Calculated properties

We ran DFT-LDA on the ordered Mg₀.₈Cd₀.₂O(010) surface (Immm) (t_film = 8.6 Å) and found that its electron affinity is 3.01 eV. In the lab, ZrO2 (phase not stated) shows an electron affinity of 2.5 eV. When the ferroelectric orthorhombic zirconia(100) surface (t_film = 8.0 Å) is calculated with HSE06@PBE, the electron affinity is 2.77 eV.